Calculated properties

compound & symmetry & theory & result \\
\hline
Ba6Sr8Ir & R-3 & r2SCAN meta-GGA & net μ$_{spin}$ (SOC) 0.63 μB per formula unit \\
TiPdAgAl & F-43m & r2SCAN meta-GGA & number of electrons in occupied 3p states per Al atom 2.7; normalized first moment of the occupied Al 3p projected density of states about E$_{F}$ -3.18 eV \\
CsBiNb2O7 & Pmc21 & r2SCAN meta-GGA & formation energy per atom -2.50 eV atom⁻¹ \\
Mg$_{2}$RhBi & P4/mmm & r2SCAN meta-GGA & calculated band-gap energy (incl. SOC) 0.00 eV \\
LiC$_{5}$H$_{3}$O$_{4}$N$_{2}$·H$_{2}$O & P1 & r2SCAN+rVV10 & in-plane conduction-band effective mass 2.6 m_e; m$_{e}$* (DOS) 5.8 m_e; conduction band effective density of states N$_{c}$ at 300 K 3.5e+20 cm⁻³; gap to the next-higher conduction band 1.84 eV; effective mass of a hole (m*$_{h}$) 7.9 m_e; m$_{h}$* (∥ layers) 7.8 m_e \\
Ta$_{6}$Mo$_{5}$Sn & Immm & r2SCAN meta-GGA & interband part of Im ε(ω) at a photon energy of 0.5 eV 74; interband part of Im ε(ω) at a photon energy of 0.75 eV 62; interband part of Im ε(ω) at a photon energy of 1 eV 39; interband part of Im ε(ω) at a photon energy of 1.25 eV 37; interband part of Im ε(ω) at a photon energy of 1.5 eV 37; interband part of Im ε(ω) at a photon energy of 2 eV 28 \\
CaPd2O4 & I41/a & r2SCAN meta-GGA & calculated band gap 0.00 eV \\
O12PrSb5 & #166 & r2SCAN meta-GGA & mean Pr Bader volume 16.2 Å^3; mean Sb Bader volume 14.1 Å^3; mean O Bader volume 13.8 Å^3 \\
LaHgO$_{2}$Br & P2$_{1}$/m & r2SCAN meta-GGA & modulus of the bromine nuclear quadrupole coupling e²Qq/h 73.7 MHz; highest nuclear quadrupole resonance frequency of bromine 37.6 MHz \\
Sn$_{3}$Sb$_{8}$ & R-3m & r2SCAN+rVV10 & C11 90.9 GPa; C12 18.5 GPa; C13 28.9 GPa; C33 50.6 GPa; C44 38.4 GPa; C14 -20.8 GPa \\
ScAmO$_{3}$ & Pnma & r2SCAN meta-GGA & b-axis hole mass m$_{h}$,b 3.2 m_e; hole effective mass along [100] 3.6 m_e; hole effective mass along the c axis 4.9 m_e \\
Hg$_{4}$InBr & P-1 & HSE06 hybrid DFT & calculated band gap 0.00 eV \\